{"compound": "Ta4Mo3Ir", "space_group": "Pmmm", "system": "+2.4% biaxial strain in the (001) plane, other dimensions held", "method": "PET-MAD-S 1.6 (machine-learned potential)", "E_strain [meV atom⁻¹]": 25.64, "average in-plane stress (tensile positive) [GPa]": 9.876}
{"compound": "Mn2Al3Ga3", "space_group": "C222", "system": "-1.2% biaxial strain in the (001) plane", "method": "HSE06", "remark": "doubtful", "E_strain [meV atom⁻¹]": 2.137, "average in-plane stress (tensile positive) [GPa]": -1.692}
{"compound": "ScAlCl₆", "system": "freestanding sheet, +3% equibiaxial in-plane strain", "method": "PBEsol", "E_strain [meV atom⁻¹]": 8.621, "mean in-plane stress (σ_xx + σ_yy)/2 (negative in compression) [N/m]": 1.098}
{"compound": "Zr₃Au₂In", "space_group": "P4/mmm", "system": "uniaxially strained by -1% along [001]", "method": "PET-MAD-S 1.6 (machine-learned potential)", "E_strain [meV atom⁻¹]": 0.373, "tension-positive uniaxial stress [GPa]": -0.622}
{"compound": "Cs2ScI5", "space_group": "P4/mmm", "system": "-0.75% uniaxial strain along [001]", "method": "r2SCAN", "E_strain [meV atom⁻¹]": 0.304, "tension-positive uniaxial stress [GPa]": -0.237}
{"compound": "L12 Pd3Sn", "space_group": "Pm-3m", "system": "-1% biaxial strain in the (001) plane", "method": "PET-OMat-S (machine-learned potential)", "E_strain [meV atom⁻¹]": 1.935, "average in-plane stress (tensile positive) [GPa]": -1.928}
{"compound": "SrMg₆Al₂", "space_group": "P4/mmm", "system": "-0.75% (001) biaxial strain", "method": "vdW-DF-cx", "E_strain [meV atom⁻¹]": 0.479, "average in-plane stress (tensile positive) [GPa]": -0.479}
{"compound": "BeO", "space_group": "P42/mnm", "system": "-3% uniaxial strain along [100]", "method": "MACE-MPA-0 (machine-learned potential)", "E_strain [meV atom⁻¹]": 5.986, "tension-positive uniaxial stress [GPa]": -8.945}
{"compound": "VPd₇", "space_group": "I4/mmm", "system": "+2% (110) biaxial strain", "method": "GFN1-xTB (tight binding)", "E_strain [meV atom⁻¹]": 7.200, "average in-plane stress (tensile positive) [GPa]": 3.646}
{"compound": "Ag6Ge2O7", "space_group": "P21", "system": "+2% uniaxial strain along [001]", "method": "r2SCAN", "E_strain [meV atom⁻¹]": 0.437, "tension-positive uniaxial stress [GPa]": 0.480}
{"compound": "Cs₃RbOI₂", "space_group": "Immm", "system": "-1% (001) biaxial strain", "method": "PET-OMat-S (machine-learned potential)", "E_strain [meV atom⁻¹]": 0.643, "average in-plane stress (tensile positive) [GPa]": -0.222}
{"compound": "strontium boride", "space_group": "Pm3̄m", "system": "uniaxially strained by -2.25% along [110]", "method": "PET-OMat-S (machine-learned potential)", "E_strain [meV atom⁻¹]": 3.810, "tension-positive uniaxial stress [GPa]": -5.132}
{"compound": "Zn4SiGe3O12", "space_group": "Cm", "system": "+2% biaxial strain in the (010) plane", "method": "rigid-ion Morse (force field)", "E_strain [meV atom⁻¹]": 2.778, "average in-plane stress (tensile positive) [GPa]": 1.538}
{"compound": "Sc₃TiSn₂N₂", "space_group": "P3m1", "system": "+0.8% (0001) biaxial strain", "method": "SevenNet-l3i5 (machine-learned potential)", "E_strain [meV atom⁻¹]": 1.448, "average in-plane stress (tensile positive) [GPa]": 1.727}
{"compound": "Sr₆AgIn", "space_group": "I4/mmm", "system": "uniaxially strained by +0.75% along [110]", "method": "MACE-MPA-0 (machine-learned potential)", "E_strain [meV atom⁻¹]": 0.202, "tension-positive uniaxial stress [GPa]": 0.193}
{"compound": "Sr2RhCoSi2", "space_group": "P-4m2", "system": "+3.6% biaxial strain in the (001) plane, other dimensions held", "method": "PBEsol", "remark": "doubtful", "E_strain [meV atom⁻¹]": 28.43}
{"compound": "Cd₆LaSc", "space_group": "P4/mmm", "system": "+1.6% (001) biaxial strain, out-of-plane dimension fixed", "method": "PET-OMAD-S (machine-learned potential)", "E_strain [meV atom⁻¹]": 4.185, "average in-plane stress (tensile positive) [GPa]": 1.792}
{"compound": "Mg3BN3", "space_group": "P4/mmm", "system": "+1.5% biaxial strain in the (100) plane, other dimensions held", "method": "LDA", "E_strain [meV atom⁻¹]": 4.743, "average in-plane stress (tensile positive) [GPa]": 4.897}
{"compound": "alpha-plumbic oxide", "system": "uniaxially strained by -2.4% along [100]", "method": "BEEF-vdW", "E_strain [meV atom⁻¹]": 1.916, "tension-positive uniaxial stress [GPa]": -1.667}
{"compound": "rutile vanadium(IV) oxide", "space_group": "P4₂/mnm", "system": "+3.38% [110]/[001] shear strain", "method": "PET-OMat-S (machine-learned potential)", "remark": "doubtful: it relaxed to a cell whose proportions differ from the given one's by over 8%", "E_strain [meV atom⁻¹]": 4.159, "shear stress σ_s [GPa]": 3.896}
{"compound": "rock-salt TiC", "space_group": "Fm-3m", "system": "+0.5% uniaxial strain along [110]", "method": "GFN1-xTB (tight binding)", "E_strain [meV atom⁻¹]": 0.291, "tension-positive uniaxial stress [GPa]": 1.764}
{"compound": "TiFe3Al2", "space_group": "P4/mmm", "system": "-3.6% biaxial strain in the (001) plane, other dimensions held", "method": "PBEsol", "E_strain [meV atom⁻¹]": 48.17, "average in-plane stress (tensile positive) [GPa]": -19.24}
{"compound": "Nb₂MoO₈", "space_group": "Cmm2", "system": "+2% (001) biaxial strain", "method": "PET-OMAD-S (machine-learned potential)", "E_strain [meV atom⁻¹]": 14.59, "average in-plane stress (tensile positive) [GPa]": 8.315}
{"compound": "V₂TiSi₂C₅", "space_group": "P3m1", "system": "-0.5% (0001) biaxial strain", "method": "mBEEF", "E_strain [meV atom⁻¹]": 0.793, "average in-plane stress (tensile positive) [GPa]": -2.152}
{"compound": "Y7In2Se3", "space_group": "C2/m", "system": "-1.5% biaxial strain in the (001) plane", "method": "PET-OMAD-S (machine-learned potential)", "E_strain [meV atom⁻¹]": 3.281, "average in-plane stress (tensile positive) [GPa]": -1.341}
{"compound": "hexagonal dilithium peroxide", "system": "-4.5% (101̄0) biaxial strain, out-of-plane dimension fixed", "method": "PBEsol", "E_strain [meV atom⁻¹]": 24.45, "average in-plane stress (tensile positive) [GPa]": -11.17}
{"compound": "Pb4Ge3Sn", "space_group": "Cmm2", "system": "+1% biaxial strain in the (100) plane", "method": "PBEsol", "remark": "doubtful", "E_strain [meV atom⁻¹]": 1.200}
{"compound": "YNiCu", "space_group": "Pmma", "system": "+2% (100) biaxial strain", "method": "SevenNet-0 (machine-learned potential)", "remark": "doubtful: it relaxed to a cell whose proportions differ from the given one's by over 8%", "E_strain [meV atom⁻¹]": 1.773, "average in-plane stress (tensile positive) [GPa]": 0.769}
{"compound": "face-centered cubic gold", "system": "uniaxially strained by +1.2% along [110]", "method": "LDA", "remark": "doubtful: the k-mesh, or the interpolation on it, may be too coarse", "E_strain [meV atom⁻¹]": -0.213, "tension-positive uniaxial stress [GPa]": 0.142}
{"compound": "Hg3Zn2S5", "space_group": "R3m", "system": "+2% biaxial strain in the (11-20) plane", "method": "r2SCAN", "E_strain [meV atom⁻¹]": 6.028, "average in-plane stress (tensile positive) [GPa]": 2.117}
{"compound": "TiSe₅", "space_group": "Cmcm", "system": "+2.4% (010) biaxial strain", "method": "PET-MAD-S 1.6+D3(BJ) (machine-learned potential)", "E_strain [meV atom⁻¹]": 9.416, "average in-plane stress (tensile positive) [GPa]": 2.528}
{"compound": "CrAu5", "space_group": "Cmmm", "system": "-1.2% uniaxial strain along [010]", "method": "PET-OMat-S (machine-learned potential)", "E_strain [meV atom⁻¹]": 0.356, "tension-positive uniaxial stress [GPa]": -0.541}